Calculated properties

Crystal & Case & Method & Remark & Result \\
\hline
α-cristobalite SiO$_{2}$(101) slab bearing 4.9 single silanols (≡Si-OH) per square nanometer of surface & band of the N-N stretch of NH2 bonded to N and Ru (mixed with the wag of NH2 bonded to N and Ru; one mode per cell) at the reacting site after the step O-Ru(EtCp)* + N2H4 → O-Ru(NHNH2)* + EtCpH (earlier: Ru(EtCp)(dmpd) binds at O-H and loses dmpd as Hdmpd; dmpd = 2,4-dimethylpentadienyl), 1.6 nm² cell & PBEsol & such values missed their lab check in r2SCAN+rVV10; the product may have lower forms & harmonic normal-mode frequency 942 1/cm \\
bare Au(111) & band of the skeletal bend at N bonded to two Au and two C (mixed with the rock of CH3 bonded to N; the higher in wavenumber of 2 such; one mode per cell) at the reacting site after the step SiMe3(NMe2) → SiMe3* + NMe2*, 1.2 nm² cell & rev-vdW-DF2 & such values missed their lab check in r2SCAN+rVV10; the real surface's full reconstruction is left out; the product may have lower forms & harmonic normal-mode frequency 471 1/cm \\
clean Ir(111) & band of the C-C stretch of CH bonded to two C and Co (mixed with the bend of CH bonded to two C and Co; the higher in wavenumber of 2 such; 2 modes per cell) at the reacting site after the step CoCp(CO)2 → Co(C5H5)(CO)* + CO*, 1.0 nm² cell & r²SCAN+rVV10 & such values missed their lab check in r2SCAN+rVV10; the product may have lower forms & mean harmonic wavenumber weighted by IR intensity 1372 1/cm; harmonic vibrational frequency upon H-to-D isotopic substitution 1338 1/cm \\
amorphous InGaZnO$_{4}$ surface with 6.9 OH groups per nm² & band of the antisymmetric N-C stretch of CH3 bonded to N (mixed with the rock of CH3 bonded to N; one mode per cell) at the reacting site before the step O-H* + O-SiMe2(NMe2)* → (O)2SiMe2* + HNMe2 (earlier: SiMe2(NMe2)2 binds at O-H and loses NMe2 as HNMe2), 1.2 nm² cell & r²SCAN+rVV10 & such values missed their lab check in r2SCAN+rVV10; one small patch, and a learned potential made the glass & harmonic normal-mode frequency 1159 1/cm \\